Calculated properties

Calculations on MgZn5Se6 (space group Cm) with DFT (PBE) yield a conduction-band effective mass of 0.11 m₀. Calculations on ordered NaTa0.5Nb0.5O3 (space group Pm) with MACE-MPA-0+D3(BJ) (machine-learned potential) (remark: doubtful; without LO-TO splitting) yield a maximum zone-center phonon frequency (no LO-TO splitting) of 902 cm^-1.